- elementary step CH3CH2I* → C2H5* + I* on CH2CHCHCH2-covered Ru(0001) with 2.0 preadsorbed CH2CHCHCH2 per nm², 1.02 nm² of surface per periodic cell: harmonic transition-state theory on rev-vdW-DF2 (remark: this method missed its lab check on clean surfaces' barriers; the barrier may be too low, as DFT didn't follow the whole path; any barrier to entering the layer is left out) log10 of the reaction probability per collision from the gas (300 °C, if the layer doesn't block it) 0.0
- the first transition state in the aqueous cleavage of the Si-N bond of Si(CH3)(OH)2-NHSiH3 (a cluster model of SiCN) by F⁻ with NH4⁺, 3 further explicit waters, etchant at 1 mol/L, its parts already together, associative path; at this point: Si-F forms: B3LYP-D4/C-PCM Si-N distance (bond to the leaving group) 1.720 Å, magnitude of the imaginary frequency 119 cm-1, Si-F distance (forming bond) 2.327 Å, angle between the forming bond and the bond to the leaving group 77 degrees
- α-cristobalite SiO2(101) with 4.9 single silanols per nm², band of the symmetric C-H stretch of CH3 bonded to Si (3 modes per cell) at the reacting site before the step O-SiMe3* + ZnEt2 → O-ZnEt* + SiMe3Et (earlier: SiMe3(NMe2) binds at O-H and loses NMe2 as HNMe2), 1.6 nm² cell: PBEsol (remark: not checked against measurements; rough, from few k-points) infrared intensity (per cell, summed over both in-plane directions) 6.9 km/mol
- Ga-Zn-O in the amorphous phase (Ga:Zn at. ratio 5:1), O atom (bonded to 2 Ga and 1 Zn at 1.83 to 1.94 Å), quenched sample no. 3, free of defects: HSE06 on r2SCAN geometries (remark: such values missed their lab check; a learned potential made the glass) quadrupole coupling C_Q of ¹⁷O 5.81 MHz
- Si(110)–H (one H per top Si atom) modified by 4.8 nm⁻² of added H, recoil ejection of H from the surface, 1.25 nm² slab at 0 K, outermost H launched along the outward normal, 1 bond to substrate Si: HSE06 on r2SCAN geometries (remark: the same calculation in r2SCAN missed its lab check on differences between elements' cohesive energies) frozen-atom removal energy (to take neutral H far away with every atom frozen) 3.80 eV
- tetragonal ZrAl3 [I4/mmm], D0₂₃, shear on the (010) plane in the [100] direction, remaining stress components relaxed to zero: r2SCAN lowest phonon frequency (over a small supercell's wavevectors without the translations, negative if imaginary, at 24.5% shear strain) -0.69 THz
- Al-terminated γ-TiAl(110) with one Ti atom replaced by Pd at a depth of 4.2 Å, orientation given in four-atom-cell notation: rev-vdW-DF2 height of Pd above the clean surface's top atoms -4.07 Å, displacement of Pd from the lattice site 0.08 Å, distance from Pd to the nearest Al 2.76 Å, distance from Pd to the nearest Ti 2.81 Å, Bader charge of Pd -1.70 e, largest displacement of a host atom 0.10 Å
- tetragonal InAlP2 [P-4m2], W at the Al position (W_{Al}), at the chemical-potential limit giving the lowest formation energy, Δμ(W) = -0.09 eV, Δμ(Al) = -0.74 eV (elemental references): r2SCAN with HSE06 band edges (remark: not checked against measurements) formation energy with Fermi level at valence band top (charge +2) 1.38 eV, formation energy with Fermi level at valence band top (charge +1) 1.58 eV, formation energy with Fermi level at valence band top (charge 0) 2.91 eV, formation energy with Fermi level at valence band top (charge -1) 4.72 eV, formation energy with Fermi level at valence band top (charge -2) 7.44 eV, formation energy with Fermi level in mid gap 2.72 eV
- (Y, Mo) co-doped rutile TiO2 with 2 Y and 1 Mo on Ti sites in 16 formula units, lowest in energy of the arrangements tried, relaxed to σ_ij = 0, P1 space group, indexed on the ideal rutile cell with a ≤ b: r2SCAN+rVV10 (remark: not checked against measurements; the rutile cell is partly reconstructed; the rutile cell can't hold a distortion that may lower it) lattice constant a 4.630 Å, lattice constant b 4.658 Å, lattice constant c 3.037 Å, volume per formula unit 32.75 Å³, largest deviation of a cell angle from 90° 1.0 degrees
- Zn(C2H5)F* fragmentation step giving ZnF* + C2H5* on an Pt(111) slab: RPBE//rev-vdW-DF2 (remark: the saddle is mainly another motion than the bond's breaking) activation barrier from the adsorbed reactant 0.20 eV, energy of the transition state relative to the gas-phase reactant 0.00 eV
- intermediate in the aqueous cleavage of the Si-O bond of Si(OH)3-OAs(OH)2 (a cluster model of arsenic-doped oxide) by F⁻ with NH4⁺, 3 further explicit waters, etchant at 1 mol/L, its parts already together, associative path; at this point: adduct: B3LYP-D4/C-PCM Si-O distance (bond to the leaving group) 1.758 Å, Si-F distance (new bond) 1.735 Å, angle between the new bond and the bond to the leaving group 178 degrees
- HfZrO4 [Pc], Co at the Hf position (Co_{Hf}), polar orthorhombic phase, Hf and Zr in alternate (001) planes, charge -1, spin 2, about C1 symmetry, nucleus: Co with 6 O at 1.86 to 2.22 Å, part of the defect and with the most spin: r2SCAN on HSE06 geometries net spin on the atom (in its Voronoi cell) 3.065 electrons
- Mo substituting for Al at the coincidence interface of NiAl(110) with N-terminated wurtzite AlN(000-1), substituting on the most compressed Al site, one solute atom per 0.93 nm², matched at 8:11 surface cells, rotated by 12.4°, AlN strained by 3.7% and -2.7%: r2SCAN (remark: not checked against measurements; an idealized interface, with no sites tried inside the AlN) segregation energy from a substitutional site in bulk NiAl (negative if bound) -0.19 eV
- ZrO2:La (Pca2₁, 6.25% cation-site substitution, 1.56% of O sites vacant for charge balance), +1% biaxial strain relative to the polar phase's (001) plane, lowest-energy orientation for this phase, one Zr30La2O63 SQS cell: LDA (remark: not checked against measurements) energy relative to the polar Pca21 film -5.0 meV per formula unit
- β-Ga2O3 [C2/m], Ca on Ga's site next to a vacancy of Ga, on the Ga site with 4 O neighbours at a mean 1.84 Å and the Ga site with 4 O neighbours at a mean 1.84 Å, net spin 4 μB at charge +2 and 3 μB at charge +1, in a metastable form at charge +1: DD-r2SCAN (remark: it has rearranged away from the named sites; one charge is never the lowest (negative U); the same atoms are lower as another defect; the spin is unsure; the host also self-traps holes; such barriers missed their lab check, and real ones can be far lower) Marcus capture barrier (hole capture at charge +1) 0.01 eV
- cleavage of adsorbed N2H4 into 2 surface-bound NH2 fragments on the (211) surface of iridium already carrying 1.6 acetylacetonate groups per square nanometer, 1.82 nm² cell, acac: acetylacetonate: optB88-vdW//rev-vdW-DF2 (remark: the same calculation in rev-vdW-DF2 missed its lab check on clean surfaces' barriers; the layer has a lower arrangement that the search missed; the layer rearranges into a higher form than its reference, and a lower one may exist; the search may have missed a lower arrangement of the layer) reverse activation barrier from the separately adsorbed products 2.31 eV
- amorphous In-Ga-Zn-O (In:Ga:Zn = 2:1:2), O atom (bonded to 2 Ga and 1 Zn; 1.61 Å from the defect) at interstitial H (charge +1; as a hydroxyl; nearest metals Zn at 2.4 Å, Zn at 2.4 Å, In at 2.5 Å, In at 2.6 Å and Ga at 2.7 Å): r2SCAN (remark: not checked against measurements; a learned potential made the glass; without the cell's charged background, about 0.2 eV higher per unit of positive charge; with the core hole its sign may differ) initial-state O 1s binding-energy shift (relative to its element's mean in the defect-free film) 0.92 eV, initial-state O 1s binding-energy shift (relative to the same atom without the defect) 0.63 eV
- NiSi2 [Fm-3m], Rh migration by the interstitial mechanism: PBEsol on r2SCAN geometries (remark: not checked against measurements) migration barrier (in all three dimensions) 2.71 eV, solution energy at the highest saddle (against bulk Rh) 2.74 eV
- In-Ga-O in the amorphous phase (In:Ga at. ratio 3:1), O atom (bonded to 4 In; 3.46 Å from the defect) at an O vacancy (charge +2; the missing O was bonded to 2 In and 2 Ga; nearest metals Ga at 2.0 Å, Ga at 2.1 Å, In at 2.6 Å, In at 2.7 Å and In at 3.6 Å): r2SCAN (remark: such values missed their lab check; a learned potential made the glass) quadrupole coupling C_Q of ¹⁷O -1.61 MHz, field-gradient asymmetry η 0.45
- cubic OsAl [Pm-3m], Fe at the Al position (Fe_{Al}): PBEsol on r2SCAN geometries (remark: not checked against measurements) solution energy (against bulk Fe and bulk Al) 0.97 eV
- Al2O3/GaN(0001) stack, N atom (bonded to 3 Ga at 1.83 to 1.85 Å; 2.2 Å from the defect's centre; 1.3 Å into the GaN from the interface at the Ga face (0001) of GaN) at a Ga vacancy (charge -3; 3.4 Å into the GaN from the interface at the Ga face (0001) of GaN) in a stack: HSE06 (remark: one small model of the interface; the glass has partly ordered; includes a wider rearrangement of the stack) intrinsic-atomic-orbital (IAO) charge of N (ground state) -0.91 e
- W2N [I41/amd], free-standing 0.48 nm diameter [001] nanowire, 12 atoms per repeat, as W8N4, 300 K, current along the wire: RPBE on rescaled r2SCAN geometries (remark: not checked against measurements; functionals differ widely on its moments; gapped, so only thermal carriers conduct and the value is very unsure) ballistic conductance 0.572 G₀, ballistic conductance per cross-sectional area 0.236 ×10¹⁵ S/m², ratio to the bulk's ballistic conductance per area 0.327, ratio to the bulk's conductivity (at the same constant relaxation time) 0.111, share of the ballistic conductance in the better-conducting spin channel 51 %
- amorphous In-Ga-Zn-O (In:Ga:Zn = 1:1:2), O atom (bonded to 4 Zn; 3.77 Å from the defect) at an O vacancy holding one H (charge -1; as H on metal; the missing O was bonded to 2 In and 2 Zn; nearest metals Zn at 1.9 Å, In at 2.1 Å, Zn at 2.7 Å, In at 3.0 Å and Ga at 3.2 Å): LAK on r2SCAN geometries (remark: such values missed their lab check; a learned potential made the glass; metals trap two of the electrons, and in HSE06 such forms are almost never as stable as charge +1) quadrupole coupling C_Q of ¹⁷O -1.88 MHz
- zinc-blende GaAs [F-43m], N on As's site next to S on As's site, charge +1, Cs symmetry: RPBE at r2SCAN's lattice (remark: the cell may be too small) mean distance from N to 4 Ga neighbours (for the defect's N, 64-site cell, one k-point) 2.082 Å, mean distance from S to 3 Ga neighbours (for the defect's S, 64-site cell, one k-point) 2.474 Å
- amorphous Si3N4 surface terminated with 4.3 NH2 and 4.3 NH per nm², etch step (*N)2(*NH)SiF + HF(g) + HF(g) → (*N)(*NH)SiF2 + *NH + HF(g) (HF breaking the Si-N back bond (to *N), with a second HF as the proton's relay), attack on the 1.78 Å bond of the Si with pre-reaction bonds to F (1.61 Å) and N (1.70, 1.78, 1.82 Å), in a cell of 1.16 nm²: HSE06-D3(BJ)//r2SCAN+rVV10 (remark: not checked against measurements; a proton is already shared or passed in the adsorbed state; one patch of a glass that a learned potential made; one site of one small amorphous model; the surface is metastable, as it has a lower form) co-adsorption energy of both molecules before reaction (negative if bound) -1.65 eV
- amorphous In-Ga-Zn oxide (In:Ga:Zn = 1:4:1), O atom (bonded to 2 Ga and 1 Zn; 3.69 Å from the defect) at interstitial H (charge -1; as H on metal; nearest metals Zn at 1.6 Å, Ga at 1.8 Å, Ga at 2.4 Å, Ga at 2.8 Å and Ga at 2.9 Å): r2SCAN (remark: such values missed their lab check; a learned potential made the glass; usually not the lowest form at this charge; includes a lasting rearrangement of the glass) quadrupole coupling C_Q of ¹⁷O 4.97 MHz, field-gradient asymmetry η 0.37
- monoclinic HfO2, Zr-Ti pair (Zr_{Hf}–Ti_{Hf}), charge 0, atom: Ti with 7 O at 1.89 to 2.31 Å, part of the defect: HSE06 ΔSCF on r2SCAN geometries (remark: such values missed their lab check, which had only other elements) core-level Ti 2p binding-energy shift (relative to Ti on Hf's site at charge 0) 0.00 eV
- reaction Si2Cl6* → SiCl2SiCl3* + Cl* on Si-terminated CoSi2(111) precovered with 2.7 Me-amd per nm², 1.49 nm² cell, Me-amd: N,N'-dimethylacetamidinate: RPBE//rev-vdW-DF2 (remark: the layer has a lower arrangement that the search missed; the barrier may be too low, as DFT didn't follow the whole path) energy of the transition state relative to the gas-phase reactant 1.12 eV
- [Ce(H2O)8]³⁺(aq) + C5H8NO2⁻(aq) ⇌ [Ce(C5H8NO2)(H2O)7]²⁺(aq) + H2O, ligand, in any protonation state: L-prolinate: r2SCAN-D4/SMD//B3LYP-D4 with no outer waters (remark: the same calculation in ωB97M-V/SMD missed its lab check; the method's mean absolute error on like measurements is 10.1 log units; Ce's f orbital was held fixed, which can move it by several kJ/mol) log10 of the binding constant at 25 °C 8.1
- aqueous cleavage of the Si-Si bond of SiH2-SiH2 in the ring SiH2(SiH2)5 (a cluster model of amorphous silicon) by HF, associative pathway, 3 additional explicit waters, etchant concentration 1 mol/L: LC-ωPBE-D3(BJ)/SMD//B3LYP-D4 (remark: this method missed its lab check; in ωB97M-V/SMD it lies below a neighboring minimum, so is no barrier from that side) Gibbs energy of the first transition state relative to the separated reactants (Si-F forms and 2 H transfers, 25 °C) 85.1 kJ/mol
- cubic IrAl [Pm-3m], W randomly substituted for Ir, 6% of Ir sites, equivalent to 2.8 per 100 total lattice sites: PBEsol root-mean-square displacement of the atoms from their lattice sites 0.04 Å, largest principal strain against the perfect crystal at equal volume (in any cell, uncertain by up to 2 points) 0.3 %
- bare Ge(100) in the p(2×2) buckled-dimer reconstruction, N atom (in C2H6N; bonded to 2 C, and to Ge of the surface) of the adsorbed product of the step Zr(NMe2)4 → Zr(NMe2)3* + NMe2*, adsorbed at an areal density of 0.78/nm²: HSE06 ΔSCF on r2SCAN+rVV10 geometries (remark: not checked against measurements; the product may have lower forms) core-level N 1s binding-energy shift (relative to N bonded to 2 C and Zr in gaseous Zr(NMe2)4) -0.29 eV